DFT results

cubic As1 Co1 Pt1 in F-43m, at the lattice parameters of CoNiAs by rSCAN => electronic density of states near the Fermi level (within about 0.2 eV) 0.474 states/eV per atom, mean carrier speed at the Fermi energy 4.725 10⁵ m/s, spin polarisation in the vicinity of the Fermi level 55.04 %, largest atomic spin magnetic moment 0.435 μ_B
tetragonal Ge1 V1 W1 in P4/nmm by DFT-LDA => electronic density of states near the Fermi level (within about 0.2 eV) 0.991 states/eV per atom
tetragonal Mg1 Pd4 Sb3 Sr2 in P-4m2, +3.6% biaxial (100) strain at constant perpendicular cell length by r2SCAN meta-GGA => electronic density of states near the Fermi level (within about 0.2 eV) 0.430 states/eV per atom, half-trace of the in-plane stress tensor (compression negative) 5.697 GPa
tetragonal Cu1 Fe1 Ta2 in P4/mmm, at the lattice parameters of Hf2FeCu by AM05 => electronic density of states near the Fermi level (within about 0.2 eV) 0.803 states/eV per atom, spin polarisation in the vicinity of the Fermi level 38.25 %, largest atomic spin magnetic moment 1.256 μ_B